First-principles data

Q: What does DFT-HSE06 give for a V_O–N complex near the a-SiO2/β-Ga2O3(-201) interface (1.0 Å into the β-Ga2O3 from interface 1) (remark: one site in one model; a metastable level; the defect moves or rebonds away from this site; includes a wider rearrangement of the stack; this method missed its lab check)?
A: The transition level above valence band of β-Ga2O3 (+3/+2) is 2.43 eV.